First-principles data

Within PET-MAD-S 1.6 (machine-learned potential), TaRe3 in P2/m is found to have a wavenumber of the lowest-lying optical phonon at the Brillouin zone centre (negative if imaginary) of 68.06 cm⁻¹. Within HISS, hcp In is found to have a wavenumber of the lowest-lying optical phonon at the Brillouin zone centre (negative if imaginary) of 32.22 cm⁻¹. Within GGA-PBEsol, Y2S2Te in Immm, #71 is found to have a wavenumber of the lowest-lying optical phonon at the Brillouin zone centre (negative if imaginary) of 34.10 cm⁻¹. Cs2H2FI3 in Fmm2 was studied in GGA-PBEsol, where its wavenumber of the lowest-lying optical phonon at the Brillouin zone centre (negative if imaginary) equals -38.31 cm⁻¹, its ε∞ (isotropic average) equals 2.985 and its directionally averaged long-wavelength refractive index equals 1.728.